Ag3La2 [Fdd2, #43] by r2SCAN => field gradient Vzz (La) 5.40 ×10²¹ V/m², field gradient's asymmetry (La) 0.59, quadrupole coupling size (La) 26.9 MHz, highest NQR line (La) 5.55 MHz
Al2MoV5 [P-4m2, #115] by r2SCAN => mean Bader basin volume (V) 12.8 Å³, mean Bader basin volume (Mo) 21.0 Å³, mean Bader basin volume (Al) 13.2 Å³
Ba2CuMnP4O14 [P1, #1] by r2SCAN+U => elastic constant (C45) 4.9 GPa, elastic constant (C46) 1.9 GPa, elastic constant (C56) -3.7 GPa
LaRb5O4 [Pmmn, #59] by r2SCAN+rVV10 => electrons per atom (filled shells, Rb 4p) 5.9, band centre from the valence band top (filled shells, Rb 4p) -10.83 eV, electrons per atom (filled shells, La 5d) 1.5, band centre from the valence band top (filled shells, La 5d) -1.29 eV, electrons per atom (filled shells, La 4f) 0.2, band centre from the valence band top (filled shells, La 4f) -0.86 eV